Calculated properties

compound; case; theory; remark; ¹⁷O C_Q [MHz]; quadrupole asymmetry parameter η
a-GaZnO (Ga:Zn = 5:1); "O atom (bonded to 2 Ga and 1 Zn; 3.10 Å from the defect) at an O vacancy (charge +2; the missing O was bonded to 2 Ga and 2 Zn; nearest metals Ga at 2.2 Å, Ga at 2.4 Å, Zn at 2.5 Å, Zn at 2.8 Å and Ga at 3.4 Å)"; DFT (r2SCAN); "such values missed their lab check; a learned potential made the glass"; 5.17; 0.57